DFT results

compound, space group, case, theory, remark, defect formation energy [eV]
ZrTi3O8, P2, "neutral Ti interstitial, 24-atom cell, from the pure elements", MACE-MPA-0 (machine-learned potential), -, -0.3
HfZrCN, R3m, "neutral Hf monovacancy (V(Hf)), relative to the pure elements, supercell of 28 atoms", DFT-r2SCAN, -, 5.5
wurtzite AlP, -, "neutral Al-on-P antisite (Al(P)), 36-site supercell, μ_P at the P-rich limit", DFT-r2SCAN, -, 6.3
WMo3S3Te5, Cm, "neutral Mo monovacancy (V(Mo)) (site 1 of 3), relative to the pure elements, supercell of 24 atoms", MACE-MPA-0 (machine-learned potential), doubtful: it includes the strain energy of another functional's geometry, 2.9